DFT results

Li2ZnS2 [P3m1, No. 156] by r²SCAN => magnetization M 0.0 μB/atom
Ga5Al7O18 [P1, No. 1] by the Wannier-Mott model (on r²SCAN's masses and permittivity) (remark: by the Wannier-Mott model) => computed excitonic binding energy entering the optical bandgap 0.38 eV
VCoOsBe [F-43m] by r²SCAN => V/N 11 Å³ per atom
β-MnO2 [P42/mnm] by r²SCANh => magnetization M 0.0 μB/atom
CeCo2Al6 [P4/mmm, No. 123] by r²SCAN => computed energy band gap 0.0 eV
Th3PaO8 [P4/mmm, No. 123] by r²SCAN (remark: the magnetic order is undecided) => magnetization M 0.1 μB/atom
Li5Fe3N4 [Cmmm] by r²SCAN => ρ_calc 3.61 g/cm^3, energy relative to competing phases 105 meV atom⁻¹, atomization energy per atom 3.80 eV per atom
KBe2F5 [P321, No. 150] by r²SCAN+rVV10 => computed direct band gap 8.18 eV